First-principles data

titanium technetium nitride (TiTcN) [P4/mmm] by DFT-r2SCAN → magnetic moment 0.0 μB per atom